{"compound": "WMoS2Se2", "space_group": "P-6m2, No. 187", "system": "neutral Mo vacancy, biaxial ε∥ = -1.5%, (0001) plane in the ordered lattice's basis, cell size 24 atoms, μi at pure-element values", "method": "PBE+D3(BJ)", "ΔEf [eV]": 4.91}